Calculated properties

With r²SCAN, we obtain for pyrochlore Eu2Ir2O7 a B of 195 GPa.
With r²SCAN, we obtain for CrTi2Te4 (C2/m, no. 12) a magnetization of 0.39 T and a Fermi-level spin polarization of 100 %.